First-principles data

PbLaBiZrO6 [R3] by mBJ (remark: doubtful) -> hole mass (harmonic mean over directions) 2.886 m_e
Pb1 Rb2 Se4 Sn2 [C2/m, no. 12] by SG4 (remark: doubtful) -> hole mass (harmonic mean over directions) 0.501 m_e
Hg2 Pb3 Te6 Zn1 [Cm, no. 8] by DFT-r2SCAN -> hole mass (harmonic mean over directions) 0.689 m_e
Cd5SeTe4 [I-4], +2.25% shear strain between [110] and [001] by DFT-PBEsol -> hole mass (harmonic mean over directions) 0.150 m_e, energy relative to the unstrained cell 1.060 meV/atom, shear stress 0.454 GPa
C₇H₉NO₂S [P1, no. 1] by SCAN+rVV10 (remark: doubtful) -> hole mass (harmonic mean over directions) 4.169 m_e
Rb2 Sb2 Si1 [Ibam, no. 72] by DFT-r2SCAN -> hole mass (harmonic mean over directions) 0.717 m_e, shear modulus (Hill average) 7.70 GPa, Young's modulus (Hill average) 20.05 GPa, Poisson's ratio (Hill average) 0.302, longitudinal speed of sound in a polycrystal 2.704 km/s
ordered ZnS₀.₂₅Se₀.₇₅ [Amm2, no. 38] by DFT-PBEsol -> hole mass (harmonic mean over directions) 0.289 m_e
C₆H₁₄Te₅ [C2, no. 5], at 3 GPa by rVV10 -> hole mass (harmonic mean over directions) 1.107 m_e
N3 Si1 Sr3 [R3̄, no. 148] by PBEsol+D3(BJ) -> hole mass (harmonic mean over directions) 0.579 m_e
Ge2 Pd3 Si1 Ti3 [Imm2, no. 44] by DFT-PBEsol -> hole mass (harmonic mean over directions) 0.866 m_e
SnO [Pmn21], -1.5% biaxial strain in the (100) plane, other dimensions held by r2SCAN+D3(BJ) -> hole mass (harmonic mean over directions) 0.744 m_e
Ca1 Hf3 O9 Pb2 [Cmmm, no. 65], at 1.5 GPa by vdW-DF-cx (remark: doubtful) -> hole mass (harmonic mean over directions) 1.652 m_e
NaScSe2 [P3m1], on the lattice of CuScSe2 by TASK -> hole mass (harmonic mean over directions) 0.978 m_e
C4 F6 [R3̄m, no. 166], at 4.5 GPa by DFT (LDA) (remark: doubtful) -> hole mass (harmonic mean over directions) 5.896 m_e
beta-Al₂TiO₅, +2% strain along the [001] axis, no transverse cell relaxation by TASK -> hole mass (harmonic mean over directions) 1.132 m_e
alpha-tetrathiafulvalene (C₆H₄S₄) [P2₁/c, no. 14], (001)-plane biaxial strain: +1% by r2SCAN+D3(BJ) -> hole mass (harmonic mean over directions) 2.194 m_e
Cs2 F6 Mn1 [P3̄m1, no. 164], (0001)-plane biaxial strain: -1% by DFT (LDA) (remark: doubtful) -> hole mass (harmonic mean over directions) 9.178 m_e
Ba1 S4 Ti1 [C2/c, no. 15] by DFT-PBEsol (remark: doubtful) -> hole mass (harmonic mean over directions) 1.061 m_e
Ag3 Au1 Cd2 O8 [P1̄, no. 2], (010)-plane biaxial strain: -3.6% by DFT-r2SCAN (remark: doubtful) -> hole mass (harmonic mean over directions) 2.596 m_e
SnHgSe2 [I-42d] by DFT (LDA) -> hole mass (harmonic mean over directions) 0.848 m_e
Bi1 Ca4 Cl1 S2 [I4/mmm, no. 139] by WC -> hole mass (harmonic mean over directions) 0.340 m_e, shear modulus (Hill average) 29.49 GPa, Young's modulus (Hill average) 72.86 GPa, elastic constant C11 108.2 GPa, elastic constant C12 15.84 GPa
C2H10N2S5 [P21212] by rVV10 -> hole mass (harmonic mean over directions) 3.216 m_e
Ba5 Bi2 O1 Se1 [P4/mmm, no. 123] by SCAN -> hole mass (harmonic mean over directions) 0.212 m_e
Ba2 Ce1 O6 Pu1 [Fm3̄m, no. 225] by AM05+U -> hole mass (harmonic mean over directions) 1.640 m_e, largest spin moment on one atom 4.245 μB